Calculated properties

Task: estimate the r²SCAN+rVV10 result for Sn₂Na₂O₃ (I2₁3, no. 199).
Answer: theoretical Na capacity of the first oxidation plateau 162 mAh/g and gravimetric sodium storage capacity in the initial reduction step 40 mAh/g